Calculated properties

cubic Pb2TiSnO6 (#225); DFT (PBE); computed band-gap energy 2.53 eV